First-principles data

Zn2HgS2Te (space group I-4m2) / r²SCAN / cell volume per atom 24.6 Å^3/atom
Mo2InGaO8 (space group Imm2), at 2.5 GPa / MN15-L / DOS within ~0.4 eV of E_F 0.194 states/eV per atom / spin polarization near the Fermi level 99.36 % / maximum local spin moment 1.428 Bohr magnetons